First-principles data

When the reaction HCOOH* → HCOO* + H* on Ir(111) precovered with 1.9 (MeCp) per nm² (1.61 nm² cell) is calculated with rev-vdW-DF2 (remark: this method missed its lab check on clean surfaces' barriers), the E$_{a}$ from the adsorbed reactant is 0.15 eV and the reverse activation barrier from the separately adsorbed products is 0.79 eV.
When the reaction CH3C(O)2CHC(CH)O* → CH3C(O)2CHC(C)O* + H* on Rh(100) is calculated with rev-vdW-DF2 (remark: this method missed its lab check), the E$_{a}$ from the adsorbed reactant is 0.69 eV.
When the reaction Ru(Me-amd)2(CO)2* → Ru(Me-amd)2(CO)* + CO* on Ru(10-15) precovered with 11.8 H per nm² (1.69 nm² cell, Me-amd: N,N'-dimethylacetamidinate) is calculated with r²SCAN+rVV10//rev-vdW-DF2 (remark: the same calculation in rev-vdW-DF2 missed its lab check on clean surfaces' barriers; an adsorbed state may be short-lived; DFT didn't follow the whole path), the E$_{a}$ from the adsorbed reactant is 0.55 eV.
When the reaction CH3OH* → CH3O* + H* on Mo(321) precovered with 10.8 F per nm² (1.11 nm² cell) is calculated with r²SCAN+rVV10//rev-vdW-DF2 (remark: the same calculation in rev-vdW-DF2 missed its lab check on clean surfaces' barriers), the E$_{a}$ from the adsorbed reactant is 0.58 eV, the reverse activation barrier from the separately adsorbed products is 1.61 eV and the difference in gas-referenced transition-state energy between the covered and clean surfaces (covered − clean) is 0.68 eV.